Simulation summary

beryllium (Be) (space group P6_3/mmc, no. 194), at 8 GPa by DFT-PBEsol → (ρλ)_c 24.69 10⁻¹⁶ Ω m²
HfRuNiSi2 (space group I-4m2) by DFT-PBEsol → (ρλ)_c 8.654 10⁻¹⁶ Ω m²
alpha-Ta2C (space group P-3m1), at 20 GPa by DFT-PBE → (ρλ)_c 19.47 10⁻¹⁶ Ω m²
C1 Nb1 Ta1 (space group P3m1, no. 156) by DFT-PBEsol → (ρλ)_c 24.27 10⁻¹⁶ Ω m²
Rh1 Ru2 (space group P-3m1, no. 164) by DFT-PBEsol → (ρλ)_c 6.209 10⁻¹⁶ Ω m²